Simulation summary

We ran HSE06 on Hf substituting for Sc (14-fold site) in Mg4Sc3Ag [P4/mmm] (1 in 12) and found that its substitutional energy is 0.61 eV. When K substituting for Sr (15-fold site) in Sr3Cu4Al2 [C2/m] (1 in 9) is calculated with PBEsol, the substitutional energy is 1.28 eV. When Sn substituting for Co in L12 TaCo3 [Pm-3m] (1 in 24) is calculated with vdW-DF-cx (remark: doubtful: it includes the strain energy of another functional's geometry), the substitutional energy is 0.97 eV. We ran r2SCAN on the Ge<sub>Bi</sub> defect in La<sub>3</sub>BiO [R-3m, rhombohedral] (1 of 7 replaced) and found that its substitutional energy is 0.44 eV. When the O<sub>N</sub> defect (next to 2 Fe) in Ac<sub>2</sub>FeN<sub>3</sub> [Immm, orthorhombic] (1 of 18 replaced) is calculated with HSE06 (remark: doubtful: it includes the strain energy of another functional's geometry), the substitutional energy is -3.15 eV. When Se substituting for V in InVO4 [Cmcm] (1 in 6) is calculated with HSE06, the substitutional energy is 7.88 eV. We ran TM on the Pb<sub>Al</sub> defect (5-fold site) in La<sub>2</sub>Ag<sub>2</sub>Al<sub>3</sub> [C2/m, monoclinic] (1 of 12 replaced) (remark: doubtful: it includes the strain energy of another functional's geometry) and found that its substitutional energy is 0.21 eV. We ran PET-OMat-S (machine-learned potential) on the Cd<sub>Mg</sub> defect (12-fold site) in BaMg<sub>6</sub>Al<sub>2</sub> [P4/mmm, tetragonal] (1 of 48 replaced) and found that its substitutional energy is -0.36 eV. When Cd substituting for Sn in Cu5Sn [F-43m] (1 in 4) is calculated with LDA (remark: doubtful: it includes the strain energy of another functional's geometry), the substitutional energy is 0.23 eV. When the Cl<sub>Se</sub> defect (site 7 of 7) in a sheet of Sn<sub>4</sub>SSe<sub>7</sub> (1 of 21 replaced) is calculated with MACE-MPA-0 (machine-learned potential), the substitutional energy is -0.88 eV. We ran mBEEF on the Bi<sub>Sn</sub> defect (site 1 of 2) in SnGe<sub>4</sub> [Cm, monoclinic] (1 of 6 replaced) (remark: doubtful: it includes the strain energy of another functional's geometry) and found that its substitutional energy is 0.96 eV. When the Mg<sub>Na</sub> defect in K<sub>3</sub>NaCu<sub>2</sub>As<sub>2</sub> [Pm, monoclinic] (1 of 4 replaced) is calculated with LDA (remark: doubtful: it includes the strain energy of another functional's geometry), the substitutional energy is 0.70 eV.